HSE06@PBE gives trigonal AlYO₃ (P3m1) a theoretical electronic band gap of 4.85 eV.
DFT-HSE06 gives orthorhombic SnSi₅(0 1 0) surface (Imm2) (11.9 Å film with H-terminated surfaces) a theoretical Eg^dir of 1.220 eV.
DFT-PBEsol gives the (10-10) surface of HfZrC2 (R-3m) (4.7 Å film) a work function φ of 3.90 eV.
DFT-r2SCAN gives hexagonal HfN(101̄0) surface (P6₃/mmc) (film 10.8 angstroms in thickness) (remark: doubtful: it includes the strain energy of another functional's geometry) a surface energy γ of 2.29 J/m².
DFT (LDA) predicts that monoclinic Co₃NiCu₂ (C2/m) has a net magnetization of 0.81 μ_B/atom.
Measurements on Na3Sb (P63/mmc) find an electron affinity of 2.1 eV. HSE06@PBE gives hexagonal Na₃Sb(0001) surface (film 4.8 angstroms in thickness) an electron affinity χ of 2.00 eV.
HSE06@PBE gives a neutral Al-on-In antisite defect in CuAu-ordered InAlAs₂ (P4̄m2) (simulation box of 32 atoms) a theoretical widest band gap in the vicinity of the Fermi level of 1.442 eV and a theoretical energy gap between occupied and unoccupied states of 1.442 eV.
DFT-r2SCAN predicts that trigonal ZrTiVN₃(112̄0) surface (P3m1) (film 4.6 angstroms in thickness) has a theoretical electronic band gap of 0.00 eV.
DFT-PBE gives monoclinic RuPtGeSi(1 0 0) surface (P2₁) (film 9.6 angstroms in thickness) a work function φ of 4.58 eV.
HSE06@PBE gives trigonal Ge₅Si₃ (P3m1) a theoretical widest band gap in the vicinity of the Fermi level of 0.998 eV and a theoretical energy gap between occupied and unoccupied states of 0.998 eV.
Experiment gives Si (Fd-3m) a smallest direct gap of 3.4 eV (300 K). DFT-HSE06 predicts that c-Si has a theoretical Eg^dir of 3.352 eV.
vdW-DF-C09 gives monoclinic Hf₂ZrC₂N (C2/m) a density of electronic states g(E) within roughly 0.4 eV on either side of the Fermi level of 0.209 states/eV per atom.
DFT-PBE gives a Zn substitutional on Cd in monoclinic Cd₂Sn₂AsP₃ (C2) (site fraction 1/8) an energy of substitution of -0.20 eV.
Experimentally, TaC (fcc, Fm-3m) has a density of 14.5 g/cm³. DFT (LDA) predicts that zinc-blende TaC has a length of lattice vector a of 4.772 Å, a crystallographic density Dx of 11.79 g/cm^3, an average nearest-neighbor distance of 2.066 Å and a smallest interatomic separation of 2.066 Å.
PBE+D3(BJ) predicts that monoclinic NbMoS₄ (C2/m) has a mean interlayer distance of 5.932 Å.
DFT-PBE gives an As substitutional on Se (site 5 of 5) in a sheet of Ga₆Se₅S (site fraction 1/15) an electron affinity χ of 5.38 eV.